Simulation summary

[WC] AgTa (P4/nmm), (001) slab, t_film = 12.1 Å: electronic density of states near the Fermi level (within about 0.2 eV) = 1.278 states/eV per atom